DFT results

| Formula | Case | Theory | min. Si-Rh interatomic distance, d_min [Å] | Q_Bader of solute Si [e] | Expansion normal to the boundary relative to the clean boundary [Å] |
|---|---|---|---|---|---|
| Si at the Σ11 [1-10] symmetric tilt grain boundary with (113) boundary plane in fcc Rh | substituted for Rh, areal solute concentration 1.19 atoms/nm² | r2SCAN | 2.42 | 0.77 | -0.02 |